DFT results

[r2SCAN+rVV10 on rescaled rev-vdW-DF2 geometries] Zn in place of one Al atom 2.2 Å below the Al/Ir-terminated IrAl(110) surface (remark: the same calculation in rev-vdW-DF2 missed its lab check on pure metals): substitution energy of Zn for Al relative to bulk Zn and bulk Al = 1.60 eV, segregation energy relative to the equivalent site 4.4 Å below the surface (negative if this site is favored) = 0.22 eV
[GGA-PBEsol] Pca2₁ Hf₀.₅Zr₀.₅O₂ with 18.8% Sn on the cation sites, stress-free, one quasi-random Hf13Zr13Sn6O64 cell, single domain, axis 1 the long one and 3 along the polarization as counted from fluorite (remark: not checked against measurements): effective piezoelectric coefficient d33,f of a clamped film along c = -7.28 pm/V
[rev-vdW-DF2] surface reaction CH₂CCHCCH₂(ads) + O(ads) → CH₂CCHCCH(ads) + OH(ads) on Mo(111): length of the breaking C-H bond in the transition state = 1.52 angstrom, H–O distance in the transition state, forming bond = 1.30 angstrom, imaginary frequency of the transition state (magnitude, rigid slab) = 1507 1/cm, net Bader charge of the adsorbate at the transition state = -2.75 e, ΔZPE‡ (forward) = -0.17 eV
[ωB97M-V//ωB97X-D3(BJ)] gaseous RhH(OAc)2, name: bis(acetato)hydridorhodium: Rh 4d character of the orbital vacated on vertical ionization = 78 %, O 2p character of the orbital vacated on vertical ionization = 21 %, r.m.s. radius of the orbital that loses an electron on vertical ionisation = 1.3 angstrom